Calculated properties

Compound, Symmetry, Case, Method, Remark, Substitution energy [eV]
lanthanum scandium oxide (La3ScO), R-3m, "oxygen-site sulfur, 1 in 7", DFT-HSE06, -, 2.02
MgCdZn4O6, P3, "Li substituting for Zn (site 1 of 2), 1 in 12", optB88-vdW, doubtful: it includes the strain energy of another functional's geometry, 0.62
Ca-Au-Ga compound Ca2AuGa, Fm-3m, "gallium-site aluminum, 1 in 8", PET-OMat-S (machine-learned potential), -, 0.53
barium titanium oxide (BaTiO3), C2221, "barium-site strontium (site 1 of 2), 1 in 6", MACE-MPA-0 (machine-learned potential), -, 0.01